First-principles data

At the GGA-PBEsol level, the (010) surface of TaIrSi [Pnma] (7.6 Å film) shows a surface energy γ of 3.17 J/m².

According to vdW-DF-cx, Ga₃PAsSb (11-20) [P3m1] (4.1 Å thick film) (remark: doubtful: it includes the strain energy of another functional's geometry) has a surface energy γ of 0.59 J/m².

At the GGA-PBEsol level, SnPb₂Se₂Te (100) [Immm] (8.7 Å thick film) shows a surface energy γ of 0.28 J/m².

According to r²SCAN, the (001) facet of Pd₄S (tetrapalladium sulfide) [P-42₁c] (5.5 Å thick film) has a surface energy γ of 1.13 J/m².

At the GGA-PBEsol level, the (010) surface of CoV2Se4 [C2/m] (8.3 Å film) shows a surface energy γ of 0.90 J/m².

According to PET-OMat-S (machine-learned potential), FeSi-type osmium monosilicide (001) (4.7 Å thick film) has a surface energy γ of 2.40 J/m².

At the SevenNet-l3i5 (machine-learned potential) level, ordered Hg₀.₅Zn₀.₅Se (11-20) [P3m1] (4.1 Å thick film) shows a surface energy γ of 0.11 J/m².

At the GGA-PBEsol level, the (001) surface of Cu2Sb-type MnAlGe [P4/nmm] (5.8 Å film) shows a surface energy γ of 1.42 J/m².